{"formula": "InGaSb₂", "sg": "Cm", "xc": "rev-vdW-DF2", "remark": "doubtful: it includes the strain energy of another functional's geometry", "ΔEf [eV atom⁻¹]": -0.07}
{"formula": "GeTa₃C₃Sn", "sg": "Amm2", "xc": "PBEsol", "ΔEf [eV atom⁻¹]": 0.39}